Simulation summary

OFR2 predicts that Cu-site Au (Au(Cu)) in WPt6Cu (P4/mmm) (1 out of 4) (remark: doubtful: it includes the strain energy of another functional's geometry) has a substitution energy of 0.60 eV.
DFT (PBEsol) gives Fe substituting for Ge in stannite Cu2ZnGeS4 (I-42m) (1 in 4) a substitution energy of 0.55 eV.
DFT (r2SCAN) predicts that K-site Ca (Ca(K)) (site 1 of 2) in K4Ta3NbO12 (R-3m) (1 out of 8) has a substitution energy of -1.66 eV.
DFT (r2SCAN) predicts that Ta-site Ag (Ag(Ta)) in 211 MAX phase Ta2AlC (1 out of 16) has a substitution energy of 3.31 eV.
DFT (PBEsol) predicts that Cu-site Ni (Ni(Cu)) in La3Cu2Al3 (P21/m) (1 out of 8) has a substitution energy of -0.27 eV.
DFT (r2SCAN) gives Pb substituting for Si (site 6 of 9) in Ge5Si9C2 (Cm) (1 in 27) a substitution energy of 1.67 eV.
OFR2 gives Pd-site In (In(Pd)) (site 2 of 3) in Pd5AuAl6 (P2/m) (1 out of 20) (remark: doubtful: it includes the strain energy of another functional's geometry) a substitution energy of 2.71 eV.
r²SCAN+SOC predicts that Sn substituting for Ga in Hf2Cu2Ga (P4/mbm) (1 in 6) (remark: doubtful: it includes the strain energy of another functional's geometry) has a substitution energy of -0.03 eV.
r²SCAN+rVV10 gives vanadium-site Zr (Zr(V)) in VTe2 (P-3m1) (1 out of 9) a substitution energy of -1.77 eV.
DFT (LDA) predicts that Al-site Ga (Ga(Al)) (next to 2 P and 2 Sb) in In2AlPSb2 (Cm) (1 out of 6) (remark: doubtful: it includes the strain energy of another functional's geometry) has a substitution energy of 0.31 eV.
DFT (PBEsol) predicts that Al-site Ge (Ge(Al)) (next to 4 Rh and 4 Ru) in RuRhCoAl3 (P4mm) (1 out of 12) has a substitution energy of 0.75 eV.
PET-MAD-S 1.6 (machine-learned potential) predicts that Au-site Cd (Cd(Au)) in Ag3AuSe2 (R32) (1 out of 4) has a substitution energy of -0.16 eV.
r²SCAN+D3(BJ)-ATM predicts that Mg substituting for P in a sheet of AgP2VS6 (1 in 4) (remark: not the ground state) has a substitution energy of 0.65 eV.
PET-OMat-S (machine-learned potential) gives Nb substituting for Ti in TiRuPtAl (P4mm) (1 in 8) a substitution energy of 1.37 eV.
PET-MAD-S 1.6 (machine-learned potential) gives Sb substituting for Ge in YTaGe (P4/nmm) (1 in 8) a substitution energy of 0.08 eV.
rev-vdW-DF2 gives Sn-site Cd (Cd(Sn)) in α-SnO (1 out of 16) a substitution energy of 1.06 eV.